{"formula": "Ni4Sn5Ge3", "sg": "P-43m", "xc": "rMS-RPBEl", "remark": "doubtful", "DOS near EF (about ±0.4 eV) [states/eV per atom]": 0.369}
{"formula": "L12 FePt3", "experiment": "ordered moment = 3.3 μB (Cu3Au type, for Fe, 0 K, saturation moment)", "xc": "rVV10", "remark": "not the ground state", "DOS near EF (about ±0.4 eV) [states/eV per atom]": 1.127, "spin polarization near EF [%]": -41.01, "maximum local spin moment [Bohr magnetons]": 3.130}
{"formula": "ZrSc3In2Al2", "sg": "I4mm", "xc": "DFT-r2SCAN", "DOS near EF (about ±0.4 eV) [states/eV per atom]": 0.763, "highest Γ-point phonon frequency of the simulation cell [cm-1]": 298.2, "E_mix (ref. Zr2InAl and Sc2InAl, both P4/mmm) [meV per atom]": 12.79}
{"formula": "Ca2Pt5AuAl4", "sg": "Cmmm", "case": "+1.5% uniaxial strain along [001], other dimensions held", "xc": "DFT-r2SCAN", "remark": "doubtful", "DOS near EF (about ±0.4 eV) [states/eV per atom]": 0.295, "strain energy [meV per atom]": 3.565}